First-principles data

According to DFT (PBEsol), a neutral oxygen vacancy (Vac(O)) (site 1 of 4) in cesium vanadium oxide (Cs2V5O13) (I4mm) (40-atom supercell, referenced to the pure elements) has a formation energy of 4.2 eV. At the WC level, a neutral cadmium vacancy (V(Cd)) in Lu-Pt-Cd compound Lu4PtCd (F-43m) (24-atom supercell, referenced to the pure elements) (remark: doubtful: it includes the strain energy of another functional's geometry) shows a formation energy of 2.3 eV.